At the optB88-vdW level, a (100)-oriented surface of monoclinic Nb1 Ni1 Si2 Zr1 (#12) (d_slab = 8.7 Å) shows a density of states within about 0.2 eV of the Fermi level of 0.761 states/eV per atom. At the PBEsol+DMFT level, V_{Ga}^{0} in tetragonal Ga1 Ir4 Ti1 Zn2 (#123) (32-site supercell) shows a largest lasting moment of a d shell in the paramagnet of 0.047 μB and a largest instantaneous moment of a d shell of 1.526 μB.